According to PET-OMat-S+D3(BJ) (machine-learned potential), C<sub>2</sub>H<sub>6</sub>Zn (P2<sub>1</sub>/c, No. 14) (at 0.5 GPa) has a volume of 9.2 Å³/atom.
At the r2SCAN meta-GGA level, indium antimonide shows a lattice constant a of 6.556 Å, a density of 5.578 g/cm³, a mean distance to the nearest neighbour of 2.839 Å, a shortest distance from Sb to its first shell of neighbours of 2.839 Å and a longest distance from Sb to its first shell of neighbours of 2.839 Å. When InSb (F-43m) is measured, a = 6.48 Å (300 K) and the density is 5.78 g/cm³ (300 K).
According to SevenNet-0 (machine-learned potential), Hf8Ga2SiGe (P422) has a bulk modulus of 124 GPa.
According to EAM (force field), Ag4CuAl5 (P-6m2) (remark: doubtful: it relaxed to a cell whose proportions differ from the given one's by over 8%) has a volume of 16.3 Å³/atom.
At the r2SCAN meta-GGA level, Ti<sub>2</sub>PtAl<sub>5</sub> (Cmmm, No. 65) shows an electron-phonon coupling constant λ of 0.191 and an electrons' mean free path at 300 K of 12.64 nm.
According to r²SCAN+rVV10, Hf<sub>2</sub>ZrS<sub>4</sub>Te<sub>2</sub> (P3m1, No. 156) has a volume of 25.1 Å³/atom.
At the GGA-PBEsol level, HgZn<sub>3</sub>Se<sub>2</sub>Te<sub>2</sub> (R3m, No. 160) (+1% uniaxial strain along [1-100]) (remark: without LO-TO splitting) shows a highest zone-center phonon of 219 cm-1.
At the DFT-LDA level, AgSn<sub>2</sub>Te<sub>3</sub> (Immm, No. 71) (+3% uniaxial strain along [010], other dimensions held) shows a density of states within about 0.2 eV of the Fermi level of 0.380 states/eV per atom, an energy relative to the unstrained cell of 8.771 meV/atom and a uniaxial stress, positive in tension of 3.150 GPa.
At the r2SCAN meta-GGA level, Sc3In2GaN6 (P3m1) (+1.12% shear strain between [1-100] and [0001]) (remark: without LO-TO splitting) shows a highest zone-center phonon of 682 cm-1.
According to r2SCAN meta-GGA, GePb<sub>2</sub>Te<sub>3</sub> (P-3m1, No. 164) (at 4 GPa) has a calculated smallest direct gap of 0.729 eV.
According to GGA-PBEsol, La2PtTe (R-3m) has a density of states within about 0.2 eV of the Fermi level of 0.564 states/eV per atom, a mean Fermi velocity of 3.000 10⁵ m/s, a shear modulus (Hill average) of 26.17 GPa, a Young's modulus (Hill average) of 69.29 GPa, an elastic constant C11 of 97.06 GPa and an elastic constant C12 of 42.09 GPa.
According to HSE06 hybrid DFT, ruthenium monoboride (I4<sub>1</sub>md, No. 109) has a density of states within about 0.2 eV of the Fermi level of 0.442 states/eV per atom and a mean Fermi velocity of 3.980 10⁵ m/s.
At the GGA-PBEsol level, mercury(II) molybdate (C2/c, No. 15) (-1.2% biaxial strain in the (100) plane) shows a calculated smallest direct gap of 2.366 eV.
At the TASK level, TaNS (C2/m, No. 12) shows an electron effective mass of 1.33 m_e.
At the PBEsol+SOC level, Ti<sub>4</sub>Mo (I4/m, No. 87) shows a density of states within about 0.2 eV of the Fermi level of 1.589 states/eV per atom.
At the GGA-PBEsol level, W<sub>6</sub>Ge<sub>2</sub>P (P-62m, No. 189) shows a density of states within about 0.2 eV of the Fermi level of 0.792 states/eV per atom.